compound, space group, functional, theoretical electronic band gap at the HISS level [eV], theoretical HISS minimum direct gap minus fundamental gap [eV]
CuCd2GaTe4, I-4, HISS, 1.66, 0.00